Calculated properties

hexagonal Gd2O3 (P-3m1), -2.4% biaxial strain in the (10-10) plane; HISS; lowest optical phonon at the zone centre (negative if imaginary) 111.7 cm⁻¹
rhombohedral perovskite potassium metaniobate, +4.5% shear strain between [11-20] and [1-100]; r2SCAN; lowest optical phonon at the zone centre (negative if imaginary) 141.4 cm⁻¹; mean electronic relative permittivity 4.886; long-wavelength refractive index (mean over directions) 2.210; vs measured: unstrained KNbO3 (Amm2): electronic permittivity = 4.69, refractive index = 2.33 (at 633 nm)